2H-MoSe2:P (P63/mmc, 6.25% Se-site substitution, [P] = 2.0×10²¹ cm⁻³), bulk layered crystal, periodic array of neutral dopants, at the undoped r2SCAN+rVV10 lattice, site symmetry 3m
functional: r²SCAN+rVV10
remark: not checked against measurements
mean radius R1 of the first coordination shell of P: 2.396 Å
off-centre displacement of phosphorus: 0.10 Å
⟨dNN⟩ of the replaced atom in the pure host: 2.530 Å